Computed values

| compound | symmetry | system | theory | result | measured |
|---|---|---|---|---|---|
| Hf$_{5}$Si$_{3}$ | Pnma | - | DFT-r2SCAN | heat of formation -0.73 eV per atom | Hf5Si3 (P63/mcm): formation enthalpy = -133.5 kcal/mol (298 K) |
| Sn$_{2}$TaTi$_{2}$C$_{2}$ | P$\bar{3}$m1 | - | DFT-r2SCAN | net magnetization 0.00 μB per atom | - |
| MgY$_{2}$Po$_{4}$ | Pnma | (111) surface plane | r2SCAN+rVV10 | surface energy γ 0.53 J m-2 | - |
| CdCu$_{2}$GeS$_{4}$ | I$\bar{4}$2m | - | DFT-r2SCAN | heat of formation -0.52 eV per atom | - |
| Co$_{32}$Fe$_{16}$Si$_{15}$ | Im$\bar{3}$m | - | DFT-r2SCAN | crystal density 7.65 g/cm3; formation energy ΔE$_{cp}$ relative to the most competing phases 23 meV/atom; cohesive energy (E$_{coh}$) 5.08 eV per atom; electronic density of states at the Fermi level N(E$_{F}$) 0.15 per eV per atom | - |
| Ca16CeSi7O32 | Pm | - | PBE0 | crystal density 3.13 g/cm3; formation energy ΔE$_{cp}$ relative to the most competing phases 39 meV/atom | - |
| In$_{31}$IrSb$_{32}$ | Cm | - | r2SCAN+rVV10 | crystal density 5.80 g/cm3; formation energy ΔE$_{cp}$ relative to the most competing phases 65 meV/atom; cohesive energy (E$_{coh}$) 2.94 eV per atom; electronic density of states at the Fermi level N(E$_{F}$) 0.10 per eV per atom | - |
| Mn$_{35}$Sb$_{2}$O$_{40}$ | P$\bar{1}$ | - | r2SCAN+U | shear modulus μ 56 GPa; Young's modulus 147 GPa | - |